Simulation summary

tetragonal ordered ZnTe0.2Se0.8 (space group I-4m2, #119) by r2SCAN meta-GGA -> theoretical E_g 1.57 eV
orthorhombic TaAcO4 (space group Cmc21, #36) by r2SCAN meta-GGA -> theoretical E_g 3.78 eV
V2O5 (space group Pmmn) by PBE0 -> theoretical E_g 4.49 eV; vs experiment: band gap = 2.3 eV
hexagonal Ba3Ra3Sb2N2 (space group P-6m2, #187) by HSE06 hybrid DFT -> theoretical E_g 1.52 eV
BeCN2 (space group Pc) by HSE06 hybrid DFT -> theoretical E_g 3.08 eV
Cd(OH)F (space group P212121) by HSE06 hybrid DFT -> theoretical E_g 3.80 eV
hexagonal rubidium hexafluorogermanate (space group P63mc, #186) by HSE06 hybrid DFT -> theoretical E_g 8.73 eV
tetragonal TcMgAs (space group P4/nmm, #129) by r2SCAN meta-GGA -> theoretical E_g 0.00 eV
trigonal ScCaNaF6 (space group P3, #143) by r2SCAN meta-GGA -> theoretical E_g 7.01 eV
NaGeTaO5 (space group C2/c) by G0W0 with spin-orbit coupling -> theoretical E_g 5.88 eV
CaLaIn2 (space group I4/mmm) by DFT (PBE) -> theoretical E_g 0.00 eV
monoclinic ZrGeTe3Se (space group P21/m, #11) by r2SCAN meta-GGA -> theoretical E_g 0.26 eV